At the PBEsol level, Cu_Ag in intermetallic Mo₅Ag₂ (No. 139) (1/10 substitution) shows an energy of substitution of -0.26 eV.
At the SG4 level, La_Sr in intermetallic SrPdIn₄ (No. 11) (1/4 substitution) (remark: doubtful: it includes the strain energy of another functional's geometry) shows an energy of substitution of -0.62 eV.
At the SOGGA11 level, Ca substituting for Ba (9-fold site) in Ba3Hf2O7 (I4/mmm) (1 in 6) (remark: doubtful: it includes the strain energy of another functional's geometry) shows an energy of substitution of 0.07 eV.
According to PET-MAD-S 1.6 (machine-learned potential), Zn_Al in intermetallic TiNi₂Al (No. 194) (1/8 substitution) has an energy of substitution of 0.92 eV.
According to PBEsol, Sb_P (next to 3 Mo and 3 Ta) in tantalum niobium molybdenum phosphide TaNbMo₄P₆ (No. 187) (1/18 substitution) has an energy of substitution of 2.72 eV.
At the vdW-DF-cx level, Cs_Ba in barium calcium sulfide Ba₂CaS₃ (No. 164) (1/8 substitution) (remark: doubtful: it includes the strain energy of another functional's geometry) shows an energy of substitution of 3.68 eV.
According to r2SCAN, Mo_Ta in intermetallic TaRh (No. 129) (1/16 substitution) has an energy of substitution of 0.78 eV.
According to r2SCAN, Pb_Mg in intermetallic Ca₂MgCu₂ (No. 164) (1/6 substitution) has an energy of substitution of -0.08 eV.
According to PBEsol, Mo substituting for Cr in HfCrAs (P31m) (1 in 9) has an energy of substitution of -0.15 eV.
At the r2SCAN+D3(BJ)-ATM level, Be_Li in intermetallic LiZrPdAl (No. 216) (1/8 substitution) shows an energy of substitution of 0.80 eV.
According to PET-OMat-S (machine-learned potential), Ge_Co in cobalt hafnium silicide Co₂HfSi₂ (No. 139) (1/10 substitution) has an energy of substitution of 2.50 eV.
At the HSE06 level, Al_Zn (site 1 of 3) in intermetallic RhPd₄Zn₅ (No. 123) (1/20 substitution) (remark: doubtful: it includes the strain energy of another functional's geometry) shows an energy of substitution of -0.68 eV.
According to HSE06, Sb substituting for Zn in Sr2ZnSi2O7 (P-421m) (1 in 4) (remark: doubtful: two programs disagree under PBEsol) has an energy of substitution of 4.54 eV.
At the PBEsol level, Ta_Ga in Cr₂GaC MAX phase (1/8 substitution) shows an energy of substitution of 0.46 eV.
According to HSE06, Au_Hg (next to 1 Se and 3 Te) in Cd₄Hg₂Se₃Te₃ (No. 156) (1/6 substitution) (remark: doubtful: it includes the strain energy of another functional's geometry) has an energy of substitution of 0.85 eV.
According to PET-OMat-S (machine-learned potential), Pd_Pt (next to 2 Co, 4 Fe, 2 Ni and 4 Pt) in intermetallic Fe₄Co₂Pt₅Ni₅ (No. 38) (1/10 substitution) has an energy of substitution of 0.27 eV.